{"formula": "rhombohedral BaAgZn2", "sg": "R-3m", "xc": "HSE", "density of electronic states g(E) within roughly 0.4 eV on either side of the Fermi level [states/eV per atom]": 0.558}
{"formula": "monoclinic Ti5Zn2Ga5", "sg": "C2/m", "case": "neutral Zn monovacancy, 36-atom cell", "xc": "r2SCAN+SOC", "density of electronic states g(E) within roughly 0.4 eV on either side of the Fermi level [states/eV per atom]": 0.603}
{"formula": "FeRh2Co", "sg": "I-4m2", "case": "neutral Co vacancy, 32-atom cell", "xc": "HSE", "density of electronic states g(E) within roughly 0.4 eV on either side of the Fermi level [states/eV per atom]": 0.490, "spin polarization near the Fermi level [%]": -51.27, "largest atomic spin magnetic moment [μ_B]": 3.475}
{"formula": "tetragonal Ti5GaSi2", "sg": "I4/mcm", "case": "neutral Si monovacancy, 32-atom cell", "xc": "optPBE-vdW", "density of electronic states g(E) within roughly 0.4 eV on either side of the Fermi level [states/eV per atom]": 1.191}
{"formula": "orthorhombic Co2Ga3Sn", "sg": "Fmm2", "xc": "LDA", "density of electronic states g(E) within roughly 0.4 eV on either side of the Fermi level [states/eV per atom]": 0.638}
{"formula": "orthorhombic Ni10As2Te3Se", "sg": "Amm2", "xc": "r2SCAN+D3(BJ)", "density of electronic states g(E) within roughly 0.4 eV on either side of the Fermi level [states/eV per atom]": 0.693, "alloy formation enthalpy from the I4/mmm parent compounds Ni5AsTe2 and Ni5AsSe2 [meV atom⁻¹]": 0.613}
{"formula": "trigonal ScCo2ZnGe2", "sg": "P-3m1", "case": "Ga incorporated on the Zn sublattice, 1 in 6", "xc": "r2SCAN+rVV10", "density of electronic states g(E) within roughly 0.4 eV on either side of the Fermi level [states/eV per atom]": 0.609}
{"formula": "L21 NbRu2Al", "case": "Bi incorporated on the Nb sublattice, 12.5% Bi", "xc": "HSE", "density of electronic states g(E) within roughly 0.4 eV on either side of the Fermi level [states/eV per atom]": 0.023}